Relaxed structures from a DFT study of the reaction Ru(EtCp)(dmpd)* → Ru(EtCp)* + dmpd* on Ru(10-15) precovered with 5.9 O per nm²

They can include metastable forms and reference structures, such as a clean host or a free molecule. Learned potentials proposed many of the starting structures, and made any amorphous part.

A slab (O10Ru100), relaxed in rev-vdW-DF2 with the first 50 atoms held:
110
Lattice="14.2115 0 0 -6.4626 11.9131 0 0 0 25" pbc="T T F"
Ru 7.378 0.919 6
Ru 6.086 3.301 6
Ru 4.793 5.684 6
Ru 3.501 8.067 6
Ru 2.208 10.449 6
Ru 0.273 0.148 6.134
Ru -1.02 2.53 6.134
Ru -2.312 4.913 6.134
Ru -3.605 7.296 6.134
Ru -4.897 9.678 6.134
Ru 4.793 1.058 6.803
Ru 3.501 3.441 6.803
Ru 2.208 5.824 6.803
Ru 0.916 8.206 6.803
Ru -0.377 10.589 6.803
Ru 11.899 0.287 6.937
Ru 10.607 2.67 6.937
Ru 9.314 5.053 6.937
Ru 8.022 7.435 6.937
Ru 6.729 9.818 6.937
Ru 2.208 1.198 7.607
Ru 0.916 3.581 7.607
Ru -0.377 5.963 7.607
Ru -1.669 8.346 7.607
Ru -2.962 10.729 7.607
Ru 9.314 0.427 7.741
Ru 8.022 2.81 7.741
Ru 6.729 5.192 7.741
Ru 5.437 7.575 7.741
Ru 4.144 9.957 7.741
Ru -0.377 1.338 8.411
Ru -1.669 3.72 8.411
Ru -2.962 6.103 8.411
Ru -4.254 8.485 8.411
Ru -5.547 10.868 8.411
Ru 6.729 0.567 8.544
Ru 5.437 2.949 8.544
Ru 4.144 5.332 8.544
Ru 2.852 7.714 8.544
Ru 1.559 10.097 8.544
Ru 11.25 1.477 9.214
Ru 9.957 3.86 9.214
Ru 8.665 6.242 9.214
Ru 7.372 8.625 9.214
Ru 6.08 11.008 9.214
Ru 4.144 0.706 9.348
Ru 2.852 3.089 9.348
Ru 1.559 5.471 9.348
Ru 0.267 7.854 9.348
Ru -1.026 10.237 9.348
Ru 8.671 1.614 10.011
Ru 7.366 4 10.026
Ru 6.085 6.369 10.006
Ru 4.783 8.772 10.025
Ru 3.509 11.151 10.035
Ru 1.563 0.834 10.112
Ru 0.267 3.244 10.129
Ru -1.008 5.601 10.138
Ru -2.33 7.993 10.099
Ru -3.603 10.382 10.142
Ru 6.082 1.757 10.783
Ru 4.771 4.107 10.84
Ru 3.49 6.531 10.791
Ru 2.186 8.887 10.791
Ru 0.89 11.293 10.817
Ru 11.877 3.353 10.908
Ru 10.599 5.747 10.922
Ru 9.285 8.137 10.938
Ru 7.98 10.492 10.917
Ru 13.173 0.971 10.958
Ru 3.461 1.87 11.625
Ru 2.159 4.275 11.617
Ru -0.371 9.062 11.623
Ru 9.318 3.546 11.695
Ru 8.007 5.844 11.741
Ru 0.917 6.649 11.664
Ru -1.687 11.463 11.681
Ru 10.603 1.186 11.836
Ru 6.708 8.23 11.799
Ru 5.471 10.655 11.813
Ru 0.964 2.021 12.287
Ru -4.33 11.545 12.346
Ru -0.398 4.415 12.391
Ru -1.719 6.745 12.363
Ru -3.118 9.217 12.416
Ru 8.108 1.206 12.518
Ru 6.728 3.748 12.522
Ru 5.475 6.054 12.477
Ru 2.93 10.858 12.59
Ru 4.159 8.417 12.67
Ru 11.23 4.615 13.12
Ru 9.904 6.875 13.088
Ru 8.71 9.355 13.1
Ru 12.649 2.139 13.248
O -1.491 8.486 13.242
Ru 7.438 11.812 13.198
Ru 5.446 1.385 13.325
Ru 2.826 6.273 13.3
Ru 1.663 8.535 13.312
Ru 0.271 10.994 13.314
Ru 4.074 3.791 13.372
O 9.729 0.684 13.595
O 5.838 7.699 13.582
O 4.552 10.165 13.559
O 7.138 2.37 13.863
O -1.389 3.979 14.083
O 4.357 2.304 14.528
O 0.744 9.639 14.53
O 13.161 0.873 14.613
O 3.145 5.009 14.582
